Computed values

ThGeS in I4/mmm by PBEsol → electrical resistivity of a square nanowire 8 nm wide at 300 K 31.5 uOhm cm
CuAu₂ in I4/mmm, #139 by PBEsol → electrical resistivity of a square nanowire 8 nm wide at 300 K 12.4 uOhm cm
CaRhIn₅ in P4/mmm, #123 by PBEsol → electrical resistivity of a square nanowire 8 nm wide at 300 K 29.1 uOhm cm
Zr₂CTe in P6₃/mmc, #194 by PBEsol → electrical resistivity of a square nanowire 8 nm wide at 300 K 39.0 uOhm cm
TiP-type HfAs by PBEsol → electrical resistivity of a square nanowire 8 nm wide at 300 K 53.4 uOhm cm
Zr₃Bi in Pm3̄n, #223 by PBEsol → electrical resistivity of a square nanowire 8 nm wide at 300 K 119.1 uOhm cm
NbW in Imma, #74 by PBEsol → electrical resistivity of a square nanowire 8 nm wide at 300 K 12.9 uOhm cm
Hf₄N₃ in R3̄m, #166 by PBEsol → electrical resistivity of a square nanowire 8 nm wide at 300 K 44.8 uOhm cm
Hf₄InC₂S in P6̄m2, #187 by PBEsol → electrical resistivity of a square nanowire 8 nm wide at 300 K 30.3 uOhm cm
NiBeSi in F4̄3m, #216 by PBEsol → electrical resistivity of a square nanowire 8 nm wide at 300 K 21.6 uOhm cm
Y₂Al₂I in P6₃/mmc, #194 by PBEsol → electrical resistivity of a square nanowire 8 nm wide at 300 K 36.4 uOhm cm
Pd2CuIn in I4/mmm by PBEsol → electrical resistivity of a square nanowire 8 nm wide at 300 K 12.5 uOhm cm
CuBeSe2 in P-4m2 by PBEsol → electrical resistivity of a square nanowire 8 nm wide at 300 K 39.9 uOhm cm
shandite Ni₃Sn₂S₂ by PBEsol → electrical resistivity of a square nanowire 8 nm wide at 300 K 55.3 uOhm cm
Th₂CPo in R3̄m, #166 by PBEsol → electrical resistivity of a square nanowire 8 nm wide at 300 K 70.8 uOhm cm
Ca₂MgAg₃ in R3̄m, #166 by PBEsol → electrical resistivity of a square nanowire 8 nm wide at 300 K 23.3 uOhm cm
Li₂CuAl in F4̄3m, #216 by PBEsol → electrical resistivity of a square nanowire 8 nm wide at 300 K 15.7 uOhm cm
SrNi₂Ge in P6₃/mmc, #194 by PBEsol → electrical resistivity of a square nanowire 8 nm wide at 300 K 13.4 uOhm cm
CaOs₂P₂ in I4/mmm, #139 by PBEsol → electrical resistivity of a square nanowire 8 nm wide at 300 K 34.8 uOhm cm
La3AlCl3 in Pm-3m by PBEsol → electrical resistivity of a square nanowire 8 nm wide at 300 K 77.0 uOhm cm
Ti2ZnB2 in Cmmm by PBEsol → electrical resistivity of a square nanowire 8 nm wide at 300 K 25.0 uOhm cm
Ti3InC2 in R3m by PBEsol → electrical resistivity of a square nanowire 8 nm wide at 300 K 23.4 uOhm cm
Sr₃Rh₄Sn₄ in I4̄3m, #217 by PBEsol → electrical resistivity of a square nanowire 8 nm wide at 300 K 107.0 uOhm cm
CsRuIrAs₂ in I4̄m2, #119 by PBEsol → electrical resistivity of a square nanowire 8 nm wide at 300 K 38.6 uOhm cm